Computed values

With r²SCAN with HSE06 band edges, we obtain for Zr3Ti on amorphous ZrO2 (remark: a learned potential made the glass; doubtful) a Schottky barrier height for holes of 4.19 eV. With r²SCAN+rVV10 with HSE06 band edges, we obtain for AlSb(110) (F-43m) on InP(110) (F-43m) a valence band discontinuity ΔEv (positive if higher in AlSb) of 0.736 eV and a conduction band discontinuity ΔEc (positive if higher in AlSb) of 0.908 eV. With r²SCAN+rVV10 with HSE06 band edges, we obtain for the Sr(0001) (P6_3/mmc)/Zn2SiO4(12-3-1) (R-3) interface, coincidence cell 2 (remark: this method failed a lab check: a barrier's change between two metals on one substrate) a Schottky barrier height for electrons of 0.464 eV and a Schottky barrier height for holes of 4.39 eV. Calculations on AlGaAs2(112) (P-4m2) [zincblende (110)] on a Rb2S(110) (Fm-3m) substrate with r²SCAN+rVV10 yield a work of separation per unit area of 0.808 J m⁻², a shortest distance across the interface of 2.27 Å and a dipole-induced potential shift at the interface of 3.22 eV. With r²SCAN+rVV10, we obtain for GaSb(110) (F-43m) on a HfO2(110) (Fm-3m) substrate a work of separation per unit area of 0.975 J m⁻², a shortest distance across the interface of 1.82 Å and a dipole-induced potential shift at the interface of 1.40 eV. Calculations on LaOBr on HfSe2 with r²SCAN+rVV10 yield an adhesion energy of 11.3 meV/Å², an interface spacing of 3.48 Å and an interface dipole (ID) of -0.0770 eV. Calculations on hexagonal Ti3V2Ge3 in P6_3/mcm, no. 193 with PBEsol yield a magnetic moment per atom of 0.00 μ_B/atom. Calculations on RhTi on an a-Al2O3 substrate with r2SCAN (remark: a learned potential made the glass; this method failed a lab check: effective work function on HfO₂) yield an effective gate work function φm,eff of 3.91 eV. With HSE06 + SOC, we obtain for the interface of Si0.96875Ge0.03125 with Ge on a (001) Si0.96875Ge0.03125 substrate a conduction band discontinuity ΔEc (positive if higher in Ge) of 0.392 eV, a valence band discontinuity ΔEv (positive if higher in Si0.96875Ge0.03125) of -1.02 eV, a calculated band gap of Si0.96875Ge0.03125 of 1.10 eV and a calculated band gap of Ge of 0.473 eV. With r²SCAN+rVV10, we obtain for Cu(110) (Fm-3m) on a Nb5Se4(110) (I4/m) substrate a work of separation per unit area of 1.77 J m⁻², a shortest distance across the interface of 2.27 Å and a work function of Cu minus that of Nb5Se4 of 0.781 eV. With r²SCAN+rVV10 with HSE06 band edges, we obtain for an Ag(111)/LaAlO3(10−10) stack a Schottky barrier height for electrons of 1.84 eV. With r²SCAN+rVV10, we obtain for SnO2(100) (P4_2/mnm) on a GaSe(0001) (P-6m2) substrate a work of separation per unit area of 0.341 J m⁻², a shortest distance across the interface of 3.09 Å and a dipole-induced potential shift at the interface of 0.889 eV. With r²SCAN+rVV10, we obtain for CoSi2(111) (Fm-3m) on a TlAgTe(001) (Pnma) substrate (remark: this method failed a lab check: work of separation) a work of separation per unit area of 1.28 J m⁻². With r²SCAN+rVV10, we obtain for WS2(0001) (P6_3/mmc) on a SrCaGe(001) (Pnma) substrate a work of separation per unit area of 0.651 J m⁻², a shortest distance across the interface of 2.91 Å and a dipole-induced potential shift at the interface of 1.72 eV. With a dielectric-dependent hybrid + SOC, we obtain for β-Ga2O3/β-Al0.25Ga1.75O3 on β-Ga2O3(−201) (remark: this method failed a lab check: barrier for holes) a valence band discontinuity ΔEv (positive if higher in β-Ga2O3) of 0.0458 eV. With r²SCAN+rVV10 with HSE06 band edges, we obtain for the MoO2(001) (P4_2/mnm)/BAsO4(100) (I-4) interface (remark: this method failed a lab check: a barrier's change between two metals on one substrate) a Schottky barrier height for electrons of 2.65 eV and a Schottky barrier height for holes of 4.10 eV. Calculations on Fm-3m NaBr(100) on I41/amd Mg2NF(001) with r²SCAN+rVV10 with HSE06 band edges yield a valence band discontinuity ΔEv (positive if higher in NaBr) of -1.89 eV and a conduction band discontinuity ΔEc (positive if higher in NaBr) of -0.229 eV. With r2SCAN, we obtain for antiperovskite Ti3TlC a largest local moment of 0.27 Bohr magnetons, a magnetization of 0.00 T, an absolute spin polarisation at the Fermi level of 0.00 % and an energy of the lowest non-ferromagnetic order relative to the ferromagnetic state of -6 meV per magnetic atom. Calculations on Fd-3m Si(110) on F-43m BP(110) with r²SCAN+rVV10 with HSE06 band edges yield a valence band discontinuity ΔEv (positive if higher in Si) of -0.0332 eV and a conduction band discontinuity ΔEc (positive if higher in Si) of -0.868 eV. Calculations on the ZnPS3/MoS2 vdW heterojunction with r²SCAN+rVV10 yield an adhesion energy of 16.0 meV/Å², an interface spacing of 3.41 Å and an interface dipole (ID) of -0.0973 eV. With HSE06 + SOC, we obtain for the interface of In0.25Al0.6875Ga0.0625As0.4375P0.5625 with AlAs on a (001) GaAs0.875Sb0.125 substrate a conduction band discontinuity ΔEc (positive if higher in AlAs) of 0.0388 eV, a valence band discontinuity ΔEv (positive if higher in In0.25Al0.6875Ga0.0625As0.4375P0.5625) of -0.0544 eV, a calculated band gap of In0.25Al0.6875Ga0.0625As0.4375P0.5625 of 1.94 eV and a calculated band gap of AlAs of 1.93 eV. With r²SCAN+rVV10 with HSE06 band edges, we obtain for I41/a ZrGeO4(112) on F-43m InSb(110) a valence band discontinuity ΔEv (positive if higher in ZrGeO4) of -3.62 eV and a conduction band discontinuity ΔEc (positive if higher in ZrGeO4) of 1.99 eV. Calculations on CoPt(001) (P4/mmm) on a Rb2PtC2(10-10) (P-3m1) substrate with r²SCAN+rVV10 (remark: this method failed a lab check: work of separation) yield a work of separation per unit area of 0.624 J m⁻². Calculations on R-3m PdCoO2(01-12) on Pnma LaYO3(100), fit 2 with r²SCAN+rVV10 with HSE06 band edges (remark: this method failed a lab check: a barrier's change between two metals on one substrate) yield a Schottky barrier height for electrons of 4.34 eV and a Schottky barrier height for holes of 2.01 eV.